DFT results

BaAl2P2 (P21/c)
functional: r2SCAN + spin-orbit coupling
valence-band spin splitting: 0.00 meV
VB spin-splitting coefficient α: 0.00 eV Å
conduction-band spin splitting Δc: 0.00 meV
spin-splitting parameter α of the conduction band: 0.00 eV Å

SiS (silicon(II) sulfide) (Cmc2₁)
functional: r2SCAN+rVV10
in-plane effective electron mass m*e,∥: 0.22 m_0
DOS effective mass md* of the conduction band: 0.57 m_0
CB effective density of states at room temperature: 1.1e+19 per cm³
energy offset of the second conduction band from the first: 1.71 eV
hole effective mass mh*: 0.46 m_0
in-plane effective mass of holes: 0.36 m_0

FeNi4Zn3 (P4/mmm)
functional: DFT-r2SCAN
incompressibility: 165 GPa

PdPt₄Rh₃ (I4/mmm)
functional: DFT-r2SCAN
Pd-projected spin moment magnitude from a calculation with spin-orbit coupling: 0.24 μB
Pt-projected spin moment magnitude from a calculation with spin-orbit coupling: 0.26 μB
total spin magnetic moment with spin-orbit coupling: 3.01 μB per formula unit

CF₂La₆N₃ (C2/m)
functional: DFT-r2SCAN
DOS at the Fermi level: 0.33 per eV per atom

LiNiPbSc (F-43m)
functional: DFT-r2SCAN
atomic volume: 16 A^3/atom

FeNiPd₁₄ (Amm2)
functional: DFT-HSE06
computed band gap Eg: 0.0 eV

O₃Sr (Aea2)
functional: DFT-r2SCAN
mh* along b: 2.0 m_0
c-axis hole mass mh,c: 2.3 m_0
effective hole mass parallel to a: 2.5 m_0

C₇H₇KO₆S (P-1)
functional: DFT-r2SCAN
electronic band gap at the r2SCAN level without SOC: 3.60 eV

AgBaMgSr (F-43m)
functional: DFT-r2SCAN
ε2^inter(0.5 eV): 78
ε2^inter(0.75 eV): 30
ε2^inter(1 eV): 10
ε2^inter(1.25 eV): 6.0
ε2^inter(1.5 eV): 5.4
ε2^inter(2 eV): 7.4

Cl₆ErKMg (P-31c)
functional: DFT-HSE06
remark: 4f levels left out
computed Eg^dir: 6.93 eV

As₂Fe₂K₂O₉ (Pnma)
functional: r2SCAN+U
shortest As–O bond length: 1.64 Å
shortest Fe–O bond length: 1.92 Å
shortest K–O bond length: 2.53 Å

Hf₃Ti (Imm2)
functional: DFT-r2SCAN
shortest Hf–Ti bond length: 3.04 Å
nearest-neighbour spacing d(Hf–Hf): 3.06 Å

Cs₂F₅ORuTl (I4mm)
functional: r2SCAN shifted to the HSE06 gap
direct absorption edge (α = 1 μm⁻¹): 3.76 eV
computed absorption onset energy minus bandgap: 0.45 eV
direct absorption edge (α = 10 μm⁻¹): 5.75 eV
589 nm absorption coefficient due to k-conserving transitions: 0.00 per μm
photovoltaic efficiency limit of a 0.5 μm film from direct optical transitions: 0.4 %

CZn (P-3m1)
functional: r2SCAN+rVV10
ε2^inter(0.5 eV): 13
ε2^inter(0.75 eV): 18
ε2^inter(1 eV): 7.6
ε2^inter(1.25 eV): 5.9
ε2^inter(1.5 eV): 4.9
ε2^inter(2 eV): 6.0

AuRbSe₂ (P4/mbm)
functional: r2SCAN+rVV10
atomic volume: 29 A^3/atom